DFT results

a Ta3Lu gate electrode on a-SiO2 was studied in r2SCAN (remark: a learned potential made the glass), where its effective gate work function φ_m,eff equals 3.45 eV, its work function of the separated electrode equals 3.04 eV and its work per unit area to separate the interface without relaxation equals 2.92 J/m².
Fd-3m YRh2(100) on Fm-3m Cs2PtCl6(100), fit 2 was studied in r2SCAN+rVV10 with HSE06 band edges (remark: this method failed a lab check: a barrier's change between two metals on one substrate), where its Schottky barrier Φ_n equals 1.04 eV and its Schottky barrier Φ_p equals 2.11 eV.
Si0.53125Ge0.46875/Si0.21875Ge0.78125 on a (001) Si0.53125Ge0.46875 substrate was studied in HSE06 + SOC, where its conduction-band offset (Si0.21875Ge0.78125 minus Si0.53125Ge0.46875) equals 0.170 eV, its valence-band offset (Si0.53125Ge0.46875 minus Si0.21875Ge0.78125) equals -0.329 eV, its calculated band gap of Si0.53125Ge0.46875 equals 0.975 eV and its calculated band gap of Si0.21875Ge0.78125 equals 0.816 eV.
When ZnSe (P63mc) is measured, the band gap is 2.8 eV (wurtzite, 0 K, direct). wurtzite zinc selenide (P63mc, No. 186) was studied in r2SCAN, where its calculated bandgap equals 1.92 eV.
the YAs–Ga2AsP(001) interface was studied in r2SCAN, where its specific interface energy γ_i equals 1.08 J/m².
NiGe(001) (Pnma)/Zn2PN3(100) (Cmc21) was studied in r2SCAN+rVV10, where its shortest interfacial contact distance equals 1.95 Å and its interface dipole potential equals 0.655 eV.
Ba2SnO4(001) (I4/mmm)/WSe2(0001) (P63/mmc) was studied in r2SCAN+rVV10 with HSE06 band edges, where its valence-band offset (Ba2SnO4 minus WSe2) equals -0.166 eV and its conduction-band offset (Ba2SnO4 minus WSe2) equals 2.84 eV.
CaTe(100) (Fm-3m)/AlN(10-10) (P63mc) was studied in r2SCAN+rVV10, where its work of interfacial separation equals 0.807 J/m², its shortest interfacial contact distance equals 2.41 Å and its interface dipole potential equals -0.323 eV.
Within r2SCAN+rVV10, Fm-3m Au(111) on R-3 BaSnF6(11-20) is found to have a shortest interfacial contact distance of 2.69 Å and an interface dipole potential of 0.155 eV.
Within r2SCAN+rVV10 with HSE06 band edges, Sn(100) on Ti-ended PbTiO3(100) (tetragonal perovskite structure) is found to have a Schottky barrier Φ_n of 0.835 eV.
As2Se3(010) (P21/c)/SrSiO3(100) (C2/c), coincidence cell 3 was studied in r2SCAN+rVV10, where its work of interfacial separation equals 0.401 J/m², its shortest interfacial contact distance equals 1.95 Å and its interface dipole potential equals 0.992 eV.
a Mg(10-11) (P63/mmc)/CaPtO3(011) (Cmcm) stack was studied in r2SCAN+rVV10 with HSE06 band edges (remark: this method failed a lab check: a barrier's change between two metals on one substrate), where its Schottky barrier Φ_n equals 0.780 eV and its Schottky barrier Φ_p equals 2.33 eV.
SiGe(110) (F-43m)/BN(0001) (P63/mmc) was studied in r2SCAN+rVV10, where its work of interfacial separation equals 0.275 J/m², its shortest interfacial contact distance equals 3.35 Å and its interface dipole potential equals 0.478 eV.
Within r2SCAN+rVV10, PtSi(100) (Pnma)/Ru(0001) (P63/mmc) is found to have a work of interfacial separation of 4.13 J/m², a shortest interfacial contact distance of 2.26 Å and a contact potential difference Φ(PtSi) − Φ(Ru) of -0.0246 eV.
RuAs2(010) (Pnnm)/LiTaO3(11-20) (R3c) was studied in r2SCAN+rVV10 with HSE06 band edges, where its valence-band offset (RuAs2 minus LiTaO3) equals 3.21 eV and its conduction-band offset (RuAs2 minus LiTaO3) equals -1.04 eV.
Within r2SCAN+rVV10 with HSE06 band edges, I4/mcm KN3(112) on Cmcm KCuO2(010) is found to have a valence-band offset (KN3 minus KCuO2) of 0.865 eV and a conduction-band offset (KN3 minus KCuO2) of 3.44 eV.